Calculated properties

| compound | space group | system | theory | remark | defect formation enthalpy ΔH_f [eV] |
|---|---|---|---|---|---|
| BaTi₄O₆ | P4/mmm, no. 123 | neutral O vacancy defect (Vac_O) (6-fold site), 33-atom cell, from the pure elements | GGA-PBEsol | - | 5.5 |
| K₂Mo₃As₃ | P6̄m2, no. 187 | neutral As-on-Mo antisite defect (As_Mo) (site 1 of 2), 32-atom cell, from the pure elements | HSE06 | doubtful: it includes the strain energy of another functional's geometry | 1.3 |